Computed values

weberite-type La₃NbO₇ (Pnma), +2.4% (100) biaxial strain; DFT (PBEsol) (remark: doubtful); electron band mass 1.49 m₀
AgGaP₂Se₆ (P3̄1c); rev-vdW-DF2; electron band mass 0.17 m₀
ordered W₀.₅Mo₀.₅SSe (P6̄m2); GFN1-xTB (tight binding) (remark: doubtful: it relaxed to a cell whose proportions differ from the given one's by over 8%); electron band mass 0.83 m₀
C₄H₅I₃O₃ (P1̄), P = 6 GPa; rVV10; electron band mass 0.81 m₀
C8H18N2Te4 (C2/m), -1.5% biaxial strain in the (100) plane; HSE12; electron band mass 1.22 m₀
K₂MnBr₄ (I4/mmm); TASK (remark: not the ground state; doubtful); electron band mass 1.33 m₀
PbCd₂ZnSe₄ (P1); DFT (PBEsol) (remark: doubtful); electron band mass 0.23 m₀
C₇H₉N (Fdd2); HSE06+D3(BJ) (remark: doubtful); electron band mass 2.64 m₀
LiLuNiPb (F4̄3m); LAK; electron band mass 0.56 m₀
RbIBr2 (R-3m), +2.4% uniaxial strain along [0001]; DFT (r2SCAN); electron band mass 0.81 m₀
BTe3O3F15 (P63/m); r2SCAN+D3(BJ); electron band mass 1.13 m₀
tetragonal SnTiO3 (P4mm); AM05 (remark: doubtful); electron band mass 0.98 m₀
LiBi4Sb3O14 (C2/c); DFT (r2SCAN); electron band mass 0.61 m₀
wurtzite CdSe, +2.25% shear, axes [0001] and [112̄0]; DFT (r2SCAN); electron band mass 0.10 m₀ [observed: unstrained CdSe (wurtzite, P63mc): electron mass = 0.13 m_e (300 K)]
CdLi2SiTe4 (I-42m); vdW-DF-cx; electron band mass 0.15 m₀
Na4Au2I5Cl (C2/m); hybrid DFT (HSE06); electron band mass 0.27 m₀